Calculated properties

[HSE06-D3(BJ) on r2SCAN+rVV10 geometries] one N atom on free-standing monolayer 1H-MoS₂ with a double S vacancy spanning both faces at minimum separation (remark: r2SCAN+rVV10 missed the one such barrier measured; bonds of the sheet break open; partly strain, at r2SCAN+rVV10's lattice constant): transition-state energy for permeation relative to the free atom = -6.64 eV, relative energy at the transition state for passing through the sheet (reference ½ N₂) = -1.78 eV, energy relative to an adatom on the pristine sheet, at the transition state for passing through = -5.61 eV
[HSE06+rVV10 on r2SCAN+rVV10 geometries] one Pb atom on free-standing monolayer 1T-PtS2 with one S vacancy in the upper face (remark: the same calculation in r2SCAN+rVV10 missed its lab check; may not be converged): transition-state energy for penetration relative to the free atom = -0.88 eV, transition-state energy for passing through the sheet, relative to an adatom on the pristine sheet = 0.67 eV
[r2SCAN+rVV10] one O atom on free-standing graphene with a four-atom hole (one C and its three neighbours) (remark: not checked against measurements; roughly relaxed, and needn't be a minimum or a saddle): E_rel at the neck of the widest channel, free-atom reference = 0.79 eV
[r2SCAN+rVV10] one Si atom on free-standing monolayer 1H-WSe₂ with a double Se vacancy spanning both faces at minimum separation (remark: r2SCAN+rVV10 missed the one such barrier measured; bonds of the sheet break open): transition-state energy for permeation relative to the free atom = -2.44 eV, energy relative to an adatom on the pristine sheet, at the transition state for passing through = -1.23 eV
[HSE06+rVV10 on r2SCAN+rVV10 geometries] free-standing monolayer h-BN with a four-atom hole (one N and its three neighbours) whose 6 rim atoms each carry one H, plus one adsorbed Sc atom (remark: the same calculation in r2SCAN+rVV10 missed its lab check): transition-state energy for penetration relative to the free atom = 0.62 eV, transition-state energy for passing through the sheet, relative to an adatom on the pristine sheet = 0.91 eV
[rev-vdW-DF2 on r2SCAN+rVV10 geometries] one O atom on free-standing monolayer h-BN with a vacancy cluster of one N and its three nearest neighbours (remark: r2SCAN+rVV10 missed the one such barrier measured; bonds of the sheet break open; partly strain, at r2SCAN+rVV10's lattice constant): transition-state energy for permeation relative to the free atom = -5.15 eV, relative energy at the transition state for passing through the sheet (reference ½ O₂) = -2.09 eV, energy relative to an adatom on the pristine sheet, at the transition state for passing through = -3.21 eV
[RPBE-D3(0) on r2SCAN+rVV10 geometries] one Cl atom on free-standing graphene with a single C vacancy whose 3 rim atoms are replaced by N (remark: r2SCAN+rVV10 missed the one such barrier measured; bonds of the sheet break open; partly strain, at r2SCAN+rVV10's lattice constant): transition-state energy for permeation relative to the free atom = 4.19 eV, relative energy at the transition state for passing through the sheet (reference ½ Cl₂) = 5.49 eV, energy relative to an adatom on the pristine sheet, at the transition state for passing through = 5.18 eV
[HSE06-D3(BJ) on r2SCAN+rVV10 geometries] single fluorine atom on a suspended single-layer 1H-MoS₂ membrane with one sulfur atom missing from its upper side (remark: r2SCAN+rVV10 missed the one such barrier measured; bonds of the sheet break open; partly strain, at r2SCAN+rVV10's lattice constant): transition-state energy for permeation relative to the free atom = 1.73 eV, relative energy at the transition state for passing through the sheet (reference ½ F₂) = 2.49 eV, energy relative to an adatom on the pristine sheet, at the transition state for passing through = 2.86 eV
[HSE06+rVV10 on r2SCAN+rVV10 geometries] one Sn adatom on free-standing monolayer 1H-MoS₂ with one Mo replaced by Re (remark: the same calculation in r2SCAN+rVV10 missed its lab check): transition-state energy for penetration relative to the free atom = 3.14 eV, transition-state energy for passing through the sheet, relative to an adatom on the pristine sheet = 4.29 eV
[r2SCAN+rVV10] one Zr atom on free-standing monolayer 1H-MoSe2 with one Se vacancy in the upper face (remark: this method missed its lab check; the highest hop lies on one face, not in the crossing): transition-state energy for penetration relative to the free atom = -2.38 eV, E_f of the penetration transition state (μ_Zr = bulk Zr) = 3.57 eV, transition-state energy for passing through the sheet, relative to an adatom on the pristine sheet = -0.01 eV
[HSE06+rVV10 on r2SCAN+rVV10 geometries] one In atom on free-standing monolayer 1H-MoS2 with one S vacancy in the upper face, at 2% biaxial tension (remark: the same calculation in r2SCAN+rVV10 missed its lab check; the top is a crossing of two electronic states): transition-state energy for penetration relative to the free atom = 2.31 eV, transition-state energy for passing through the sheet, relative to an adatom on the pristine sheet = 4.16 eV
[RPBE-D3(0) on r2SCAN+rVV10 geometries] one P atom on free-standing monolayer 1H-WSe2 with two Se vacancies, one in each face and as close as they can be (remark: r2SCAN+rVV10 missed the one such barrier measured; bonds of the sheet break open; partly strain, at r2SCAN+rVV10's lattice constant): transition-state energy for permeation relative to the free atom = -2.98 eV, energy relative to an adatom on the pristine sheet, at the transition state for passing through = -2.45 eV
[RPBE-D3(0) on r2SCAN+rVV10 geometries] one P atom on free-standing monolayer 1H-MoS₂ with a double S vacancy spanning both faces at minimum separation (remark: r2SCAN+rVV10 missed the one such barrier measured; bonds of the sheet break open; partly strain, at r2SCAN+rVV10's lattice constant): transition-state energy for permeation relative to the free atom = -2.17 eV, energy relative to an adatom on the pristine sheet, at the transition state for passing through = -1.31 eV
[HSE06-D3(BJ) on r2SCAN+rVV10 geometries] one O atom on free-standing monolayer 1H-WSe₂ with a double Se vacancy spanning both faces at minimum separation (remark: r2SCAN+rVV10 missed the one such barrier measured; bonds of the sheet break open; partly strain, at r2SCAN+rVV10's lattice constant): transition-state energy for permeation relative to the free atom = -5.36 eV, relative energy at the transition state for passing through the sheet (reference ½ O₂) = -2.68 eV, energy relative to an adatom on the pristine sheet, at the transition state for passing through = -3.19 eV
[RPBE-D3(0) on r2SCAN+rVV10 geometries] one Se atom on free-standing graphene with a divacancy whose 4 rim atoms are replaced by N (remark: r2SCAN+rVV10 missed the one such barrier measured; the top is no saddle, but the path's highest minimum; partly strain, at r2SCAN+rVV10's lattice constant): transition-state energy for permeation relative to the free atom = -0.66 eV
[r2SCAN+rVV10] 1T-ZrS₂ monolayer, free-standing, with one top-side S point vacancy and one Cs atom (remark: this method missed its lab check): transition-state energy for penetration relative to the free atom = 2.45 eV, E_f of the penetration transition state (μ_Cs = bulk Cs) = 3.23 eV, transition-state energy for passing through the sheet, relative to an adatom on the pristine sheet = 5.66 eV
[rev-vdW-DF2 on r2SCAN+rVV10 geometries] Se/1H-WS₂ (one Se atom, pristine free-standing monolayer) (remark: r2SCAN+rVV10 missed the one such barrier measured; bonds of the sheet break open; new bonds form within the sheet; partly strain, at r2SCAN+rVV10's lattice constant): transition-state energy for permeation relative to the free atom = 5.65 eV
[HSE06+rVV10 on r2SCAN+rVV10 geometries] one Nb atom on free-standing monolayer 1T-PtS2 with two S vacancies, one in each face and as close as they can be (remark: the same calculation in r2SCAN+rVV10 missed its lab check; may not be converged; the empty opening is metastable): transition-state energy for penetration relative to the free atom = -5.44 eV
[rev-vdW-DF2 on r2SCAN+rVV10 geometries] one N atom on free-standing monolayer h-BN with a single B vacancy whose 3 rim atoms are replaced by O (remark: r2SCAN+rVV10 missed the one such barrier measured; the highest hop lies on one face, not in the crossing; the top is a crossing of two spin states, not a saddle; changing places with one of the sheet's atoms may be far easier; partly strain, at r2SCAN+rVV10's lattice constant): transition-state energy for permeation relative to the free atom = 0.56 eV, relative energy at the transition state for passing through the sheet (reference ½ N₂) = 5.67 eV, energy relative to an adatom on the pristine sheet, at the transition state for passing through = 1.07 eV